Simulation summary

1. C12H8Ag2FeN8 (C2/c): r²SCAN+rVV10 number of electrons in occupied 4d states per Ag atom 9.7, occupied Ag 4d band center relative to the valence band maximum -3.15 eV, number of electrons in occupied 3d states per Fe atom 6.5, occupied Fe 3d band center relative to the valence band maximum -1.02 eV, number of electrons in occupied 2p states per C atom 2.5, occupied C 2p band center relative to the valence band maximum -5.50 eV
2. Cs3(BF4)F2 (Cmc2_1, no. 36): r²SCAN number of electrons in occupied 5p states per Cs atom 5.9, occupied Cs 5p band center relative to the valence band maximum -5.51 eV, number of electrons in occupied 2p states per B atom 0.8, occupied B 2p band center relative to the valence band maximum -6.33 eV, number of electrons in occupied 2p states per F atom 5.7, occupied F 2p band center relative to the valence band maximum -2.80 eV
3. Sr(N3)F (P21/m): r²SCAN number of electrons in occupied 2p states per N atom 3.3, occupied N 2p band center relative to the valence band maximum -4.12 eV, number of electrons in occupied 2p states per F atom 5.8, occupied F 2p band center relative to the valence band maximum -2.82 eV
4. (NH4)4P4S8·2H2O (Pbam): r²SCAN+rVV10 number of electrons in occupied 2p states per O atom 5.0, occupied O 2p band center relative to the valence band maximum -5.24 eV, number of electrons in occupied 3p states per S atom 4.6, occupied S 3p band center relative to the valence band maximum -1.80 eV